Formula, Symmetry, System, Method, Energy of substitution [eV]
Pb3Sn2SeTe4, Cm, "As substituting for Te (site 2 of 4), 1 in 12", PBEsol, 1.0